{"formula": "FeCo2NiPd", "sg": "No. 1", "xc": "MS1", "remark": "doubtful: it includes the strain energy of another functional's geometry", "energy relative to the P-1 ordering with 80% unlike pairs [meV per atom]": 21.47}